First-principles data

[r2SCAN + T-matrix and Boltzmann transport] indium gallium zinc oxide (ZnInGaO4) in #160, point defect As_Ga, modeled as ordered, q = +2 defects at 1E20/cm³, no phonon scattering by electrons or holes (remark: this method missed its lab check on dopants that give free carriers; the real, disordered material conducts heat much less well): mean phonon-defect scattering rate from the mass change alone (1.5 THz) = 0.0032 ns⁻¹
[HSE06 (partly with r2SCAN force constants) + T-matrix and Boltzmann transport] α-Al2O3 in R-3c, Bi on Al's site, charge +2, no free-carrier scattering, 1e20 defects/cm³ (remark: the same calculation in r2SCAN missed its lab check on dopants that give free carriers): mean phonon-defect scattering rate from the mass change alone (2 THz) = 6.6 ns⁻¹, mean phonon-defect scattering rate from the mass change alone (3 THz) = 150 ns⁻¹, mean phonon-defect scattering rate from the mass change alone (4 THz) = 480 ns⁻¹, mean phonon-defect scattering rate from the mass change alone (6 THz) = 75 ns⁻¹, mean phonon-defect scattering rate from the mass change alone (8 THz) = 67 ns⁻¹, mean phonon-defect scattering rate from the mass change alone (12 THz) = 42 ns⁻¹
[r2SCAN + T-matrix and Boltzmann transport] 4H-silicon carbide, point defect K_Si, 4H, Si(k) site, charge state +1, 2 unpaired electrons, free-carrier scattering neglected, defect concentration 1 × 10²⁰ cm⁻³ (remark: this method missed its lab check on dopants that give free carriers; leaves out scattering by the defect's spin or reorientation): mean phonon-defect scattering rate from the mass change alone (2 THz) = 0.011 ns⁻¹, mean phonon-defect scattering rate from the mass change alone (3 THz) = 0.062 ns⁻¹, mean phonon-defect scattering rate from the mass change alone (4 THz) = 0.22 ns⁻¹, mean phonon-defect scattering rate from the mass change alone (6 THz) = 1.7 ns⁻¹, mean phonon-defect scattering rate from the mass change alone (8 THz) = 14 ns⁻¹, mean phonon-defect scattering rate from the mass change alone (12 THz) = 18 ns⁻¹
[PBEsol (partly with r2SCAN force constants) + T-matrix and Boltzmann transport] zinc-blende ZnTe, point defect In_Zn, defects of charge +1 at 1 × 10²⁰ cm⁻³, no scattering by free electrons or holes (remark: the same calculation in r2SCAN missed its lab check on dopants that give free carriers; the change in the bonds probably reaches beyond the atoms calculated): mean phonon-defect scattering rate from the mass change alone (0.5 THz) = 0.017 ns⁻¹, mean phonon-defect scattering rate from the mass change alone (1 THz) = 0.73 ns⁻¹, mean phonon-defect scattering rate from the mass change alone (1.5 THz) = 10 ns⁻¹, mean phonon-defect scattering rate from the mass change alone (2 THz) = 6.5 ns⁻¹
[HSE06 (partly with r2SCAN force constants) + T-matrix and Boltzmann transport] wurtzite zinc oxide, point defect Pt_Zn, neutral, 2 unpaired electrons, off-centre Pt, 1×10²⁰ cm⁻³ defects (remark: the same calculation in r2SCAN missed its lab check; leaves out scattering by the defect's spin or reorientation; the longest shear waves are probably too slow): mean phonon-defect scattering rate from the mass change alone (0.5 THz) = 0.046 ns⁻¹, mean phonon-defect scattering rate from the mass change alone (1 THz) = 0.90 ns⁻¹